DFT results

[rev-vdW-DF2] solid Co(C8H12)(C7H7O) (C8H12 has SMILES CC1=C(C)C(C)=C1C, C7H7O has SMILES CC([O-])=C1C=CC=C1), molecular crystal, space group P-1, 2 formula units per primitive cell: Co-C bond length (avg.) = 2.018 Å, shortest C···H contact between neighbouring molecules = 2.62 Å, shortest O···H contact between neighbouring molecules = 2.35 Å, shortest intermolecular H···H distance = 2.29 Å
[r2SCAN+rVV10] Nb_3 cluster adsorbed on Ru(0001), lowest form found, unreacted with the surface (remark: this method missed its lab check): Eb = [n E_adatom/slab − E_cluster/slab − (n − 1) E_slab]/n = -0.10 eV, detachment energy of one atom to an isolated adatom = -0.10 eV, energy per atom relative to the bulk metal = 0.00 eV, cluster binding energy per atom with respect to atoms in vacuum (> 0 if bound) = 6.76 eV
[r2SCAN+rVV10] wurtzite GaN with Zn on 16.7% of the cation sites and Si on 16.7% of the cation sites, stress-free, one quasi-random Ga32Zn8Si8N48 cell: ρ = 5.740 g cm⁻³, effective frequency of polar phonons polarized perpendicular to c = 552 cm-1, effective polar phonon frequency along c = 534 cm-1
[rev-vdW-DF2] N_Si in free-standing monolayer MoSi2N4 (remark: an unsure charge correction; such values missed their lab check): (−/2−) level relative to the valence band maximum = 1.98 eV, (−/2−) level's depth below the conduction band minimum = -0.21 eV, (-1/-2) transition level referenced to vacuum = -3.60 eV
[CCSD(T)//ωB97X-D3(BJ)] the gas-phase ligand exchange TiF4 + AlH3 → TiHF3 + AlH2F (remark: not checked against measurements; its basis overbinds saddles with such heavy atoms, so the barrier is probably too low): relative enthalpy ΔH of the singlet TS in step 2 of 2 at 298 K (separated reactants as zero) = -71.8 kJ/mol
[PBE0-D3(BJ)] gas-phase reaction AlMe3 + HF → AlMe2F + CH4 (remark: not checked against measurements; the reactants first form a complex; the barrier from the reactants' complex may be much higher): Δ‡H (one step, 298 K, from separated reactants) = -31.7 kJ/mol, ΔS‡ (298 K, 1 bar), one step, relative to separated reactants = -140 J/(mol K)
[RPBE//rev-vdW-DF2] reaction Ir(acac)(CO)2* + O* → Ir(CH3C(O)CC(CH3)O)(CO)2* + OH* on Ir(211), acac: acetylacetonate: activation barrier with respect to the separately adsorbed reactants = 2.40 eV
[PBE0-D3(BJ)//ωB97X-D3(BJ)] exchange reaction WOCl4(g) + SiH2I2(g) → WOCl3I(g) + SiH2ClI(g) (remark: not checked against measurements): ΔH_rxn at 298 K = -3.7 kJ/mol
[r2SCAN+rVV10] polar o-phase (Pca21) ZrO2 (100) film with 6 layers of metal ions and vacuum on both sides, polar axis c, at +1.5% biaxial strain, bare (remark: not checked against measurements; it may have no barrier to the lower form; only metastable; the k-mesh can miss a band edge): χ (bulk CBM, two-surface average) = 3.37 eV
[TASK on r2SCAN geometries] crystalline silicon (Fd-3m) with 2.3×10²⁰ cm⁻³ of germanium impurities occupying 0.463% of the lattice sites, periodic array of neutral dopants, at the undoped r2SCAN lattice, no spin-orbit coupling (remark: not checked against measurements; the relaxation didn't fully converge): change in VBM energy due to doping, with the host atom cores as reference = 0.003 eV, Bloch character retained by the valence band edge = 100 %, germanium character of the valence band edge = 0.8 %, host-core-aligned shift of the conduction band minimum (CBM) with doping = 0.001 eV, CBM spectral weight = 100 %, Ge-projected weight of the conduction-band edge = 0.5 %
[scalar-relativistic MP2] an isolated pair of neutral Rh and Bi atoms, lowest electronic state found, relative to the separate atoms (remark: not checked against measurements; lacks spin-orbit coupling, which matters here; far from CCSD(T), as second order isn't enough): interaction potential at an internuclear distance of 1.8 Å = 4.448 eV, interaction potential at an internuclear distance of 2 Å = -1.644 eV, interaction potential at an internuclear distance of 2.2 Å = -3.801 eV, interaction potential at an internuclear distance of 2.4 Å = -4.307 eV
[PBE0-D3(BJ)] gaseous [CaH2]2: molecular dipole = 10.24 D, energy of the highest occupied molecular orbital = -5.22 eV, computed E_LUMO − E_HOMO = 3.31 eV, zero-point correction = 53.7 kJ/mol, standard molar entropy at 298 K = 285 J/(mol K), harmonic wavenumber of the most intense infrared absorption = 1099 cm-1
[optB86b-vdW] a 5-layer stack of MoS2 in AbA BaB CbC BaB AbA stacking, sites lettered from the bottom, anions in capitals (remark: not checked against measurements): fixed lattice constant (a = a_monolayer) = 3.161 Å, interlayer binding energy per interface = 25.29 meV/Å^2, change in electrostatic potential from the bottom vacuum to the top vacuum = 0.0 mV, out-of-plane 2D polarization (positive upward) = 0.000 pC/m
[PBEsol on HSE06 geometries] 4H-SiC (space group P63mc), interstitial Si, 4H polytype, charge +3, spin 1/2, about C3v symmetry, nucleus: C with 4 Si at 1.87 to 1.90 Å, 4.7 Å from the atom with the most spin, mean of 3 alike (remark: this charge is never the stable one): ¹³C Fermi contact term a = 6.34 MHz, ¹³C anisotropic hyperfine parameter b (A∥ = a + 2b) = 0.85 MHz, Voronoi spin population of the atom = 0.009 electrons
[r²SCAN] one N atom replacing O in the W(001)/o-Hf0.5Zr0.5O2/W(001) structure, 1.9 Å from the electrode's outer plane at interface 1, at a site bonded to 2 Hf + 1 W, 7.5×10¹³ per cm² (remark: one site in one model): number of electrons the electrode gains from the defect, from Bader analysis = -0.22, shortest interatomic distance from the N atom to a bonded neighbor, W = 1.91 Å, nitrogen Bader charge = -1.61 e
[ωB97M-V//ωB97X-D3(BJ)] electron-attachment-induced fragmentation of vapor-phase GeClBr2 into GeBr2⁻ and neutral Cl (remark: not checked against measurements): reaction threshold energy from thermochemistry at 0 K = 0.39 eV
[HSE06 (relaxed in HSE06)] F-doped amorphous In-Zn-O (one F_O, In:Zn = 1:5), at an O site originally bonded to Zn at 1.93 Å, Zn at 1.99 Å, Zn at 2.04 Å, Zn at 2.07 Å (remark: a learned potential made the glass; not checked against measurements; one site in one model): V_O filling energy per ½F2 (charge 0 vacant, +1 occupied, εF at the CBM, negative if energy is released) = -4.82 eV, V_O filling energy per ½F2 (charge +2 vacant, +1 occupied, εF at the CBM, negative if energy is released) = -3.98 eV
[HISS] diamond cubic Si (space group Fd-3m), interstitial As, net spin 0 μB at charge +1 and 1 μB at charge 0: mass-weighted structural difference ΔQ = (Σ mi ΔR_i²)^½ between charge states +1 and 0 = 7.53 amu^½ Å, peak atomic displacement for the +1/0 charge-state pair = 0.69 Å
[harmonic transition-state theory on RPBE//rev-vdW-DF2] the reaction CH3NH2* → CH3* + NH2* on Si/Ti-terminated C54-TiSi2(131) (axes a < b < c): lg(k_fwd/s⁻¹) at 200 °C = -9.4, lg(k_fwd/s⁻¹) at 300 °C = -5.6, lg(k_fwd/s⁻¹) at 400 °C = -3.0, log10 of the reverse rate coefficient in s⁻¹ per surface site at 300 °C, for unit coverages of the reacting species = -7.1, base-10 logarithm of the reactive sticking coefficient at 300 °C = -13.3
[r²SCAN] amorphous In-Ga-Zn oxide (In:Ga:Zn = 3:1:2), Zn atom (bonded to 4 O; 3.83 Å from the defect) at an O vacancy holding one H (charge +1; as H on metal; the missing O was bonded to 3 In and 1 Zn; nearest metals Zn at 1.8 Å, In at 2.1 Å, In at 2.5 Å, In at 2.6 Å and Zn at 3.6 Å) (remark: such values missed their lab check; a learned potential made the glass): nuclear quadrupole coupling constant C_Q of ⁶⁷Zn = 13.8 MHz, asymmetry parameter of the nuclear quadrupole interaction = 0.43
[CCSD(T)//ωB97X-D3(BJ)] electron-attachment-induced fragmentation of vapor-phase SiF2ClI into SiFClI⁻ and neutral F (remark: not checked against measurements): reaction threshold energy from thermochemistry at 0 K = 3.68 eV
[transition-state theory on r2SCAN+rVV10] individual Mo ad-atom on Mo(110) whose topmost layer has one in four atoms replaced by Ta (remark: not checked against measurements; the added element's arrangement is assumed): adatom hop rate per path along the easy diffusion direction at 25 °C = 3.3e-07 s⁻¹, adatom hop rate per path along the easy diffusion direction at 100 °C = 0.0020 s⁻¹, adatom hop rate per path along the easy diffusion direction at 250 °C = 42 s⁻¹, adatom hop rate per path along the easy diffusion direction at 400 °C = 10000 s⁻¹
[harmonic transition-state theory on RPBE//rev-vdW-DF2] CCHCC* → CHC* + C2* on W(110): lg(k_fwd/s⁻¹) at 200 °C = 9.7, lg(k_fwd/s⁻¹) at 300 °C = 10.2, lg(k_fwd/s⁻¹) at 400 °C = 10.6, log10 of the reverse rate coefficient in s⁻¹ per surface site at 300 °C, for unit coverages of the reacting species = -1.4
[PBEsol (partly with r2SCAN force constants) + T-matrix and Boltzmann transport] c-boron arsenide, H_i, neutral, 1 unpaired electron, 1e20 defects/cm³ (remark: the same calculation in r2SCAN missed its lab check; leaves out scattering by the defect's spin or reorientation; from a small supercell, whose images affect the defect strongly; rough, as an atom is too loosely held to be harmonic): lattice thermal conductivity at 300 K with a boundary scattering length of 20 nm = 19.6 W/(m K), lattice thermal conductivity at 300 K with a boundary scattering length of 100 nm = 56.6 W/(m K), lattice thermal conductivity at 300 K with a boundary scattering length of 1000 nm = 120 W/(m K)